Simulation summary

At the r2SCAN level, the (11-20) surface of FrOsF6 in R-3 (8.1 Å film) shows a net moment of 0.4 μB per atom. At the HSE06 level, a (101)-oriented slab of Hf3Ru2Pd (slab thickness ca. 12 Å, Miller indices {310} in the underlying cubic lattice, Co substitution at the outermost Ru positions) shows a net moment of 0.1 μB per atom.